Ru (0001), bare, reaction HfCl4 → HfCl3* + Cl* at a full inhibitor layer of 1-hexene (bound by BuCHCH2 → C6H11* + ½ H2; 4.4 per nm²), 1.57 nm² cell by optB88-vdW//r²SCAN+rVV10 (remark: not checked against measurements; the inhibitors move aside, over an unknown barrier; the top may be a constrained point on the way into the layer) → transition-state energy (relative to the separated reactants) 0.64 eV, shift of the transition-state energy by the inhibitor (inhibited less uninhibited surface, each at its best site) 2.89 eV
bare TiN(100) slab, reaction Mo(CO)6 → Mo(CO)5* + CO* at a full inhibitor layer of iodoethane (bound by EtI → C2H5* + I*; 1.7 per nm²), less one molecule per cell,, 1.78 nm² cell by rev-vdW-DF2//r²SCAN+rVV10 (remark: not checked against measurements; from a constrained structure, not a true saddle; its electronic state is in doubt) → transition-state energy (relative to the separated reactants) -0.46 eV, activation barrier (from the adsorbed state) 0.51 eV, shift of the transition-state energy by the inhibitor (inhibited less uninhibited surface, each at its best site) 0.11 eV
amorphous SiO2 with 4.1 OH per nm², reaction [C6H5O]* + MoCl5 → Cl* + [C6H5O]MoCl4 at a full inhibitor layer of phenol (bound by phenol + OH* → C6H5O* + H2O; 4.1 per nm²), 1.45 nm² cell by optB88-vdW//r²SCAN+rVV10 (remark: not checked against measurements; one patch of a glass that a learned potential made; the slab has a lower form) → transition-state energy (relative to the separated reactants) 1.88 eV, activation barrier (from the adsorbed state) 2.76 eV, reaction energy (from the separated reactants to the adsorbed products) 0.05 eV, reaction energy (from the separated reactants to the separated products) 0.81 eV
Cu (110), bare, reaction Ru(tmm)(CO)3 → Ru(tmm)(CO)2* + CO* (Ru(tmm)(CO)3 = tricarbonyl(trimethylenemethane)ruthenium) at a full inhibitor layer of aniline (bound by aniline → C6H6N* + ½ H2; 3.7 per nm²), less one molecule per cell,, 1.08 nm² cell by optB88-vdW//r²SCAN+rVV10 (remark: not checked against measurements; the inhibitors move aside, over an unknown barrier; the top may be a constrained point on the way into the layer) → transition-state energy (relative to the separated reactants) 0.17 eV, activation barrier (from the adsorbed state) 1.02 eV, shift of the transition-state energy by the inhibitor (inhibited less uninhibited surface, each at its best site) 1.39 eV
bare W(110), reaction Hf(MeCp)2Me2 → C14H19Hf* + H* (by C-H scission; Hf(MeCp)2Me2 = dimethylbis(methylcyclopentadienyl)hafnium) at a full inhibitor layer of aniline (bound by aniline → C6H6N* + ½ H2; 2.7 per nm²), less one molecule per cell,, 1.48 nm² cell by r²SCAN+rVV10 (remark: not checked against measurements) → transition-state energy (relative to the separated reactants) -0.62 eV, activation barrier (from the adsorbed state) 0.57 eV, shift of the transition-state energy by the inhibitor (inhibited less uninhibited surface, each at its best site) 1.98 eV, reaction energy (from the separated reactants to the adsorbed products) -1.73 eV
amorphous HfO2 with 6.7 OH per nm², reaction O-H* + Hf(NMe2)4 → O-Hf(NMe2)3* + HNMe2 (Hf(NMe2)4 = tetrakis(dimethylamido)hafnium) at a full inhibitor layer of imidazole (bound by imidazole + OH* → C3H3N2* + H2O; 3.3 per nm²), 1.19 nm² cell by ωB97M-V//r²SCAN+rVV10 (remark: not checked against measurements; one patch of a glass that a learned potential made) → transition-state energy (relative to the separated reactants) -1.34 eV, shift of the transition-state energy by the inhibitor (inhibited less uninhibited surface, each at its best site) 0.79 eV, reaction energy (from the separated reactants to the adsorbed products) -2.14 eV, reaction energy (from the separated reactants to the separated products) -2.48 eV
amorphous Al$_2$O$_3$ surface with an OH density of 7.2 nm⁻², reaction WOCl4 → WOCl3* + Cl* at a full inhibitor layer of aniline (bound by aniline + OH* → C6H6N* + H2O; 4.5 per nm²), 1.11 nm² cell by r²SCAN+rVV10 (remark: not checked against measurements; from a constrained structure, not a true saddle; one patch of a glass that a learned potential made; the slab has a lower form) → transition-state energy (relative to the separated reactants) 3.74 eV, activation barrier (from the adsorbed state) 4.25 eV, shift of the transition-state energy by the inhibitor (inhibited less uninhibited surface, each at its best site) 4.90 eV
Mo (110), bare, reaction HfCp2Me2 → Hf(C5H5)2Me* + Me* (HfCp2Me2 = bis(cyclopentadienyl)dimethylhafnium), 1.12 nm² cell by r²SCAN+rVV10 (remark: this method missed its lab check on barriers; a higher saddle may lie on the way; a lower path may exist; other bonds change too) → transition-state energy (relative to the separated reactants) -2.18 eV, largest barrier from a minimum on the path itself 0.17 eV
amorphous Si3N4 with 4.3 NH2 and 4.3 NH per nm², reaction N-H* + Ru(EtCp)2 → N-Ru(EtCp)* + EtCpH (Ru(EtCp)2 = bis(ethylcyclopentadienyl)ruthenium) at a full inhibitor layer of pinacolborane (bound by HBpin + H* → BC6H12O2* + H2; 1.7 per nm²), less one molecule per cell,, 1.16 nm² cell by HSE06-D3(BJ)//r²SCAN+rVV10 (remark: not checked against measurements; its edge-sharing tetrahedra may be unusually reactive; one patch of a glass that a learned potential made; the slab has a lower form) → transition-state energy (relative to the separated reactants) 1.38 eV, activation barrier (from the adsorbed state) 2.63 eV, shift of the transition-state energy by the inhibitor (inhibited less uninhibited surface, each at its best site) -0.29 eV, reaction energy (from the separated reactants to the adsorbed products) 0.98 eV, reaction energy (from the separated reactants to the separated products) 1.98 eV
Rh (111), bare, reaction Hf(NMe2)4 → Hf(NMe2)3* + NMe2* (Hf(NMe2)4 = tetrakis(dimethylamido)hafnium) at a full inhibitor layer of butanethiol (bound by BuSH → C4H9S* + ½ H2; 7.0 per nm²), 0.99 nm² cell by r²SCAN+rVV10 (remark: not checked against measurements; a structure isn't fully relaxed; a surface atom is drawn up, over an unknown barrier; r2SCAN+rVV10's magnetism here may be an artefact; the top may be a constrained point on the way into the layer) → transition-state energy (relative to the separated reactants) 4.88 eV, shift of the transition-state energy by the inhibitor (inhibited less uninhibited surface, each at its best site) 8.12 eV